Cu(P(CH3)3)(acac) adsorbed on Al/Cu-terminated θ-CuAl2(101) (acac: acetylacetonate) was studied in rev-vdW-DF2 (remark: some starts fell apart, so it may be short-lived), where its Cu–P bond distance in the adsorbate equals 2.28 angstrom and its longest C-P bond length in the adsorbate equals 1.84 angstrom.